At the PBEsol, harmonic level, HfAuAl in F-43m, cubic (element: Au) shows a DFT-PBEsol per-axis ⟨u²⟩^(1/2) of Au at T = 298 K of 0.068 Å.

According to PBEsol, harmonic, NbAu2 in P6/mmm (element: Au) has a DFT-PBEsol per-axis ⟨u²⟩^(1/2) of Au at T = 298 K of 0.069 Å.

At the PBEsol, harmonic level, half-Heusler ScAuSn in F-43m (element: Au) shows a DFT-PBEsol per-axis ⟨u²⟩^(1/2) of Au at T = 298 K of 0.079 Å.